First-principles data

[transition-state theory on optB88-vdW//r²SCAN+rVV10] a-Al₂O₃ with a surface OH coverage of 7.2 per nm², Mo(CO)6 adsorbed on a full inhibitor layer of hexafluoroacetylacetone (enol) (bound by Hhfac + OH* → C5HO2F6* + H2O; 2.7 per nm²), 1.11 nm² cell, gas at 10 Pa (remark: not checked against measurements; one patch of a glass that a learned potential made; the slab has a lower form; with estimated vibrations): log10 of the equilibrium fractional coverage by the intact molecule, ignoring reactions (250 °C) = -6.7
[transition-state theory on r²SCAN+rVV10] bare cubic TaN(100), distorted, HfI4 adsorbed, 1.54 nm² cell, gas at 10 Pa (remark: not checked against measurements; a structure isn't fully relaxed; the ideal slab's distortion is peculiar to this cell): log10 of the equilibrium fractional coverage by the intact molecule, ignoring reactions (250 °C) = 0.0
[transition-state theory on HSE06-D3(BJ)//r²SCAN+rVV10] a-Ta₂O₅ with a surface OH coverage of 4.7 per nm², RuO4 adsorbed, 1.27 nm² cell, gas at 10 Pa (remark: not checked against measurements; one patch of a glass that a learned potential made; the slab has a lower form): log10 of the equilibrium fractional coverage by the intact molecule, ignoring reactions (250 °C) = -4.4
[transition-state theory on rev-vdW-DF2//r²SCAN+rVV10] amorphous SiO2 with 4.1 OH per nm², tricarbonyl(trimethylenemethane)ruthenium adsorbed on a full inhibitor layer of (dimethylamino)trimethylsilane (bound by SiMe3(NMe2) + H* → SiC3H9* + C2H7N; 2.8 per nm²), less one molecule per cell,, 1.45 nm² cell, gas at 10 Pa (remark: not checked against measurements; one patch of a glass that a learned potential made; the slab has a lower form; with estimated vibrations): log10 of the equilibrium fractional coverage by the intact molecule, ignoring reactions (250 °C) = -9.4
[transition-state theory on r²SCAN+rVV10] bare Mo(110) slab, butyltrihydroxysilane adsorbed, 1.12 nm² cell, gas at 10 Pa: log10 of the equilibrium fractional coverage by the intact molecule, ignoring reactions (250 °C) = 0.0
[transition-state theory on optB88-vdW//r²SCAN+rVV10] bare Cu(111), (cyclopentadienyl)tris(dimethylamido)hafnium adsorbed on a full inhibitor layer of ethanol (bound by EtOH → C2H5O* + ½ H2; 4.7 per nm²), 1.48 nm² cell, gas at 10 Pa (remark: not checked against measurements; with estimated vibrations): log10 of the equilibrium fractional coverage by the intact molecule, ignoring reactions (250 °C) = -8.6
[transition-state theory on optB88-vdW//r²SCAN+rVV10] bare W(110) slab, bis(cyclopentadienyl)dimethylhafnium adsorbed on a full inhibitor layer of acetylacetone (enol) (bound by Hacac → C5H7O2* + ½ H2; 2.7 per nm²), 1.48 nm² cell, gas at 10 Pa (remark: not checked against measurements; with estimated vibrations): log10 of the equilibrium fractional coverage by the intact molecule, ignoring reactions (250 °C) = -7.1
[transition-state theory on rev-vdW-DF2//r²SCAN+rVV10] bare Ru(0001) slab, HfCl4 adsorbed on a full inhibitor layer of pivalic acid (bound by tBuCOOH → C5H9O2* + ½ H2; 3.8 per nm²), less one molecule per cell,, 1.57 nm² cell, gas at 10 Pa (remark: not checked against measurements; it binds more strongly between the inhibitors; with estimated vibrations): log10 of the equilibrium fractional coverage by the intact molecule, ignoring reactions (250 °C) = -9.1